{"formula": "Li4MnNb2WO12", "sg": "P1, No. 1", "xc": "r²SCAN+U", "Mn-site μ_spin magnitude (incl. SOC) [μB]": 2.60}
{"formula": "Pu6VO12", "sg": "R-3", "xc": "r2SCAN", "Pu-site μ_spin magnitude (incl. SOC) [μB]": 3.79, "V-site μ_spin magnitude (incl. SOC) [μB]": 1.58, "net spin moment μS from a spin-orbit calculation [μB per formula unit]": 28.11}